Simulation summary

According to DFT-HSE06, normal spinel magnesium orthotitanate has a calculated E_g of 6.3 eV.
In the lab, S (native sulfur, Fddd) at ambient pressure shows a band gap of 2.6 eV (approximate). At the DFT (LDA) level, S [Cmme] (at 2 GPa) shows a calculated E_g of 0.5 eV.
At the HSE06+D3(BJ) level, orthorhombic silicon disulfide (-2.25% uniaxial strain along [010], other dimensions held) shows a calculated E_g of 3.8 eV.
According to DFT-PBEsol, AgMgSn2Sr [#119] has a calculated E_g of 0.0 eV.
At the DFT-HSE06 level, BaHfF6 [R-3m] shows a calculated E_g of 9.3 eV.
At the r2SCAN0 level, CGeSi2 [#122] (-2.25% biaxial strain in the (001) plane, other dimensions held) shows a calculated E_g of 2.1 eV.
According to SCAN, SScSeY [#6] has a calculated E_g of 0.0 eV.
At the DFT-PBEsol level, CuGaHg2S3Te [#1] (remark: doubtful: the gap is so narrow that the bands may be crossed or inverted) shows a calculated E_g of 0.1 eV.
At the DD-RSH-CAM level, Ca2GeO6Si [#225] shows a calculated E_g of 5.9 eV.
At the DFT-PBEsol level, Al4Co5Sn [#123] shows a calculated E_g of 0.0 eV.
According to DFT-HSE06, Se4VY [#88] has a calculated E_g of 0.9 eV.
According to r2SCAN+SOC, Ru3TaZn2 [#123] has a calculated E_g of 0.0 eV.
At the DFT-HSE06 level, AuClI2Rb4 [#10] shows a calculated E_g of 4.1 eV.
According to r2SCAN+SOC, Ba4SrAu2S7O [Cm] (+3% biaxial strain in the (100) plane, other dimensions held) has a calculated E_g of 0.7 eV.
Measurements on unstrained AsCu3Se4 (I-42m) find a band gap of 0.88 eV (298 K). According to DFT-HSE06, AsCu3Se4 [#121] (+1.6% uniaxial strain along [001]) (remark: doubtful) has a calculated E_g of 0.4 eV.
According to LAK, iron palladium (FePd) [#141] has a calculated E_g of 0.0 eV.
According to DD-RSH-CAM, N2O [Pnma] (at 4 GPa) has a calculated E_g of 10.4 eV.
At the r2SCAN+D3(BJ) level, Al3InPSb3 [#160] (-3% uniaxial strain along [11-20]) shows a calculated E_g of 0.5 eV.
At the DFT-HSE06 level, Pb3S2Se4Sn3 [#164] (+2.25% uniaxial strain along [1-100]) shows a calculated E_g of 0.0 eV.
At the DFT-HSE06 level, CuLaO6Y2 [#6] shows a calculated E_g of 2.2 eV.
At the DFT-HSE06 level, GeLa2Ni3 [#187] (+1% biaxial strain in the (0001) plane) shows a calculated E_g of 0.0 eV.
According to GAM, CaF2-type nickel disilicide (+1.2% biaxial strain in the (111) plane) has a calculated E_g of 0.0 eV.
According to DD-r2SCANH, dehydroxylated pyrophyllite (Al2O11Si4) (+0.75% uniaxial strain along [010]) has a calculated E_g of 8.8 eV.
At the MS1 level, BGa4P5 [#160] shows a calculated E_g of 1.3 eV.